Computed values

tetragonal Cu$_{5}$Mg$_{3}$ (space group #123)
functional: r2SCAN meta-GGA
abs. cross section per particle volume (small sphere in water, 400–700 nm): 23 μm²/μm³
abs. cross section per particle volume (small sphere in water, 700–1350 nm): 1.4 μm²/μm³

Y6MgZn5 (space group Immm)
functional: r2SCAN meta-GGA
abs. cross section per particle volume (small sphere in water, 400–700 nm): 16 μm²/μm³
abs. cross section per particle volume (small sphere in water, 700–1350 nm): 6.5 μm²/μm³

Sr2PdSb2 (space group C2/m)
functional: r2SCAN+rVV10
abs. cross section per particle volume (small sphere in water, 400–700 nm): 15 μm²/μm³
abs. cross section per particle volume (small sphere in water, 700–1350 nm): 4.4 μm²/μm³

Sr4CaTa3O12 (space group Im-3m)
functional: r2SCAN meta-GGA
abs. cross section per particle volume (small sphere in water, 400–700 nm): 1.4 μm²/μm³
abs. cross section per particle volume (small sphere in water, 700–1350 nm): 3.8 μm²/μm³